rVV10 predicts that hafnium zirconium tin sulfide (HfZrSnS₆) in R3 has a formation energy of -1.24 eV/atom. DFT-r2SCAN gives an In_Au center in niobium gold nitride (Nb₃AuN) in R3̄m (1 in 7) a lattice constant a of 6.010 Å, a lattice constant c of 7.360 Å, a mean distance from the doped site to its 12 nearest neighbours of 3.038 Å and a change in volume per atom of 0.589 %. SOGGA predicts that a (101̄1)-oriented surface of alpha-boron (12.0 Å film) has a surface energy of 2.67 J/m2. DFT-PBEsol gives a v_Zn⁰ center (site 5 of 6) in magnesium zinc telluride (MgZn₆Te₇) in R3m (42-atom cell) (remark: doubtful) a computed widest gap near the Fermi level of 0.922 eV. MS-B86bl predicts that a (101̄0)-oriented surface of BaPd₂Au intermetallic in R3̄m (4.0 Å film) has a computed band gap of 0.00 eV. DFT-PBEsol gives Ta₄Re₂MoIr intermetallic in Pmmm a bulk modulus of 286 GPa. r²SCAN+D3(BJ) predicts that a neutral S vacancy (site 1 of 2) in Zr3S4Se2 in P-3m1 (36-atom cell) (remark: doubtful: the moment doesn't fit the electron count, so bands are partly filled on this k-mesh) has a net spin moment of the cell of 1.857 μB and a largest spin moment on one atom of 0.239 μB. mBEEF gives rubidium thallium indium chloride (RbTlIn₂Cl₄) in P2/m a computed band gap of 2.91 eV. HSE06+D3(BJ) predicts that a neutral Se vacancy (site 6 of 7) in InGa7TeSe7 in P3m1 (48-atom cell) has a computed widest gap near the Fermi level of 0.580 eV and a computed gap between filled and empty levels of 0.580 eV. DFT-r2SCAN predicts that Co₈Pt intermetallic in I4/mmm has a volume of 11.4 Å³/atom. HISS+SOC predicts that a neutral Te vacancy in Mg2STe in R3m (64-atom cell) has a computed widest gap near the Fermi level of 2.302 eV and a computed gap between filled and empty levels of 2.302 eV. r²SCAN+D3(BJ) predicts that a two-dimensional (2D) nanosheet of 1T-tantalum carbosulfide in P3̄m1 (3 layers) has a mean distance to the nearest neighbour of 2.328 Å, a height between the outermost atoms of 22.75 Å and a mean spacing of the layers of 8.590 Å. DFT-PBEsol predicts that the (101) surface of RbMnP in P4/nmm (14.5 Å film) has a density of states within about 0.2 eV of the Fermi level of 0.677 states/eV per atom and a largest spin moment on one atom of 2.560 μB. DFT-r2SCAN gives calcium yttrium silver sulfide (CaYAgS₃) in P2₁/m a formation energy of -1.82 eV/atom. DFT-PBEsol predicts that a v_Hf⁰ center in HfTiFeIr intermetallic in F4̄3m (32-atom cell) has a density of states within about 0.4 eV of the Fermi level of 0.600 states/eV per atom, a spin polarisation near the Fermi level of 36.69 %, a net spin moment of the cell of 4.268 μB and a largest spin moment on one atom of 1.145 μB. r²SCAN+D3(BJ)-ATM gives a Ca_Sn center in rhombohedral cadmium metastannate (1 in 8) a net spin moment of the cell of 2 μB and a largest spin moment on one atom of 0.192 μB. BEEF-vdW gives an O_N center in barium rhodium silver nitride (Ba₂RhAgN) in P4/mmm (1 in 6) a density of states within about 0.4 eV of the Fermi level of 0.446 states/eV per atom. DFT-r2SCAN predicts that a (112̄0)-oriented surface of scandium nitride (Sc₂N) in P6₃mc (4.8 Å film) has a work function of 3.04 eV. DFT (LDA) gives a (001)-oriented surface of cadmium diarsenide in P4₁2₁2 (5.1 Å film) an ionization potential of 4.91 eV. DFT-r2SCAN predicts that a (010)-oriented surface of ordered AlP₀.₆As₀.₄ in Cm (3.9 Å film) has an ionization potential of 6.13 eV. r²SCAN+rVV10 gives vanadium chromium germanide (V₆CrGe) in Pm3̄ a density of states within about 0.4 eV of the Fermi level of 0.868 states/eV per atom. DFT (LDA) gives a Ge_Si center (10-fold site) in cobalt gold silicide (Co₂AuSi₄) in R3̄m (1 in 16) a density of states within about 0.4 eV of the Fermi level of 0.399 states/eV per atom. DFT-r2SCAN gives a (001)-oriented surface of CoCu₂Al₄ intermetallic in C2/m (8.0 Å film) a work function of 4.03 eV. PET-OMat-S (machine-learned potential) gives Zr₃Ru₂NiGa₃ intermetallic in P6̄2m (remark: without LO-TO splitting) a highest zone-center phonon of 224 cm-1.